DFT results

Task: estimate the PBE result for double perovskite Ba2LaIrO6 in R-3 (+2.4% isotropic strain within the (0001) plane).
Answer: density of states within about 0.2 eV of the Fermi level 0.361 states/eV per atom, spin polarisation near the Fermi level -96.50 %, largest spin moment on one atom 0.872 μB, energy relative to the unstrained cell 9.129 meV/atom and mean in-plane stress, positive in tension 3.934 GPa

Task: estimate the WC result for B2 TaRu in Pm-3m.
Answer: density of states within about 0.2 eV of the Fermi level 1.493 states/eV per atom and mean Fermi velocity 3.487 10⁵ m/s

Q: What does LDA give for NbWS2Se2 in P3m1?
A: The density of states within about 0.2 eV of the Fermi level is 0.469 states/eV per atom.

Task: estimate the rSCAN result for YS in Fm-3m (at the lattice parameters of YSe).
Answer: density of states within about 0.2 eV of the Fermi level 0.521 states/eV per atom and mean Fermi velocity 7.807 10⁵ m/s

Task: estimate the rSCAN result for CoS in P63/mmc (P = 2 GPa).
Answer: density of states within about 0.2 eV of the Fermi level 0.639 states/eV per atom

Q: What does PBE+D4 give for LiHgB2C2 in P-3m1 (at 4 GPa)?
A: The density of states within about 0.2 eV of the Fermi level is 0.237 states/eV per atom.

Q: What does PBEsol give for Pd2Pt3Ni3 in Pmmm?
A: The density of states within about 0.2 eV of the Fermi level is 1.634 states/eV per atom, the spin polarisation near the Fermi level is -46.30 % and the largest spin moment on one atom is 0.798 μB.

Task: estimate the PBEsol result for VNbO4 in Cmmm (+2.4% [100] uniaxial strain).
Answer: density of states within about 0.2 eV of the Fermi level 0.524 states/eV per atom, spin polarisation near the Fermi level 80.23 %, largest spin moment on one atom 1.446 μB, energy relative to the unstrained cell 8.310 meV/atom and uniaxial stress, positive in tension 10.65 GPa

Task: estimate the LDA result for FePd in R-3m (-2% isotropic strain within the (10-10) plane).
Answer: density of states within about 0.2 eV of the Fermi level 0.812 states/eV per atom, mean Fermi velocity 3.990 10⁵ m/s, spin polarisation near the Fermi level -65.70 %, largest spin moment on one atom 2.762 μB, energy relative to the unstrained cell 12.09 meV/atom and mean in-plane stress, positive in tension -7.614 GPa
In experiments on unstrained FePd (CuAu (L1_0) type, ordered, P4/mmm), the ordered moment is 2.9 μB (for Fe, extrapolated to 0 K, neutron diffraction and magnetization).

Q: What does LDA give for Si2CGe in P3m1 (+2% biaxial strain in the (0001) plane)?
A: The density of states within about 0.2 eV of the Fermi level is 0.136 states/eV per atom.

Q: What does optB88-vdW give for YGa3 in Pm-3m?
A: The density of states within about 0.2 eV of the Fermi level is 0.420 states/eV per atom, the shear modulus (Hill average) is 35.29 GPa, the Young's modulus (Hill average) is 90.02 GPa, the elastic constant C11 is 113.8 GPa, the elastic constant C12 is 43.36 GPa and the elastic constant C44 is 35.35 GPa.

Q: What does PBE give for LaInSb in I41md (P = 0.5 GPa)?
A: The density of states within about 0.2 eV of the Fermi level is 0.428 states/eV per atom.

Q: What does LDA give for L12 Ni3Mn in Pm-3m?
A: The density of states within about 0.2 eV of the Fermi level is 1.240 states/eV per atom, the mean Fermi velocity is 2.072 10⁵ m/s, the spin polarisation near the Fermi level is 16.24 % and the largest spin moment on one atom is 2.855 μB.
Experimentally, it has an ordered moment of 3.18 μB (Cu3Au type, ordered, for Mn, 298 K, neutron diffraction).

Q: What does LAK give for Ta5NbSb2 in P-4m2?
A: The density of states within about 0.2 eV of the Fermi level is 0.334 states/eV per atom.

Q: What does PBE give for EuAl2Si2 in P-3m1 (remark: doubtful)?
A: The density of states within about 0.2 eV of the Fermi level is 0.644 states/eV per atom and the spin polarisation near the Fermi level is 77.11 %.

Q: What does PW91 give for CaAgGaSb2 in P3m1 (-1% biaxial strain in the (0001) plane)?
A: The density of states within about 0.2 eV of the Fermi level is 0.281 states/eV per atom.